Calculated properties

NiAl (Pm-3m), O at an interstitial site by RPBE + defect scattering theory (remark: not checked against measurements) => residual resistivity per atomic percent in the dilute limit 11.0 μΩ cm per at.%
amorphous phase of In-Ga-Zn-O with 1:3:2 cation stoichiometry, In atom (bonded to 5 O; 3.75 Å from the defect) at interstitial H (charge +1; as a hydroxyl; nearest metals Ga at 2.5 Å, Zn at 2.7 Å, In at 2.8 Å, Ga at 3.4 Å and Ga at 3.4 Å) by LAK on r²SCAN geometries (remark: such values missed their lab check, which had only other elements; a learned potential made the glass) => ¹¹⁵In NMR quadrupolar coupling parameter C_Q -304 MHz
amorphous phase of In-Ga-Zn-O with 2:1:1 cation stoichiometry, O atom (bonded to 2 Ga and 2 Zn; 3.52 Å from the defect) at interstitial H (charge +1; as a hydroxyl; nearest metals Ga at 2.3 Å, In at 2.4 Å, Ga at 2.5 Å, Ga at 2.8 Å and In at 3.0 Å) by DFT-r2SCAN (remark: such values missed their lab check; a learned potential made the glass; the sign means little, as η is near 1) => ¹⁷O C_Q -2.94 MHz, quadrupole asymmetry parameter η 0.97
Lu4Ni13C4 (Cmmm), r2SCAN cell and atomic positions, with b > a > c by PBEsol + Boltzmann transport with a constant mean free path (remark: the same calculation in r2SCAN missed its lab check) => effective carrier density derived from the magnitude of the averaged Hall coefficient at 295 K 7.12 ×10²² cm⁻³, μH/λ at 295 K (mean free path λ in nm) 0.357 cm²/Vs
Mo(CO)6 on the bare MgO(100) surface, non-dissociative adsorption, θ = 0.71 nm⁻² by HSE06-D3//r²SCAN+rVV10 (remark: not checked against measurements; a bond of the surface opens) => adsorption energy, negative when adsorption is favourable -0.81 eV
α-cristobalite SiO2(101) terminated by 4.9 non-geminal single silanol groups per nm², reaction O-H* + SiMe3(OEt) → O-SiMe3* + EtOH (first ligand exchange), 1.63 nm² simulation cell by r²SCAN+rVV10 (remark: this method missed its lab check on barriers) => activation energy with respect to the adsorbed reactant 1.27 eV, relative energy of the transition state (zero = separated reactants) 0.40 eV, reverse barrier height with respect to the products in their adsorbed state 1.71 eV, ΔE‡_overall, largest rise from any state to a subsequent one, desorption step included 1.27 eV
Ru(0001), with a quarter layer of O in hcp hollows (2×2), surface Ru atom (bonded to 9 Ru, and to N of the adsorbate; 1.2 Å below the adsorbate-free surface's top heavy atom) beside intact adsorbed NH2, coverage 0.99 per nm² by r²SCAN on r²SCAN+rVV10 geometries => ground-state Bader charge of Ru 0.18 e, Bader charge of Ru with the core hole (hole charge included) -0.13 e
gas-phase reaction WO2(NMe2)2 → WO2H(NMe2) + MeN=CH2 by ωB97M-V//PBE0-D3(BJ) (remark: not checked against measurements) => ΔH‡ (298 K), one step 214.7 kJ mol⁻¹, single-step Gibbs free energy barrier at 298 K and 1 bar 217 kJ mol⁻¹, single-step Gibbs free energy barrier at 500 K and 1 bar 218 kJ mol⁻¹, single-step Gibbs free energy barrier at 700 K and 1 bar 219 kJ mol⁻¹